Simulation summary

| Compound | System | Method | Remark | Surface stress component parallel to the 5.08 Å lattice vector (positive = tensile) [N/m] | Surface stress perpendicular to the 5.08 Å cell edge (tensile positive) [N/m] | Shear surface stress along the 5.08 Å cell edge (absolute value) [N/m] |
|---|---|---|---|---|---|---|
| unsupported (112) nanosheet comprising 8 cationic layers of t-ZrO2 (P42/nmc) | indexed in a 3.6 × 3.6 × 5.2 Å basis, double-sided H2O adsorption, 4 per side per 37 Å² cell | r2SCAN+rVV10 | not checked against measurements; it may have no barrier to the lower form; only metastable | 1.38 | 0.84 | 0.00 |